Calculated properties

Calculations on Ga at the Hg position (site 1 of 3) in Hg₃S₂Se (Cc) (on 1 of 18 sublattice sites) with r2SCAN yield a calculated gap between filled and empty levels of 0.000 eV.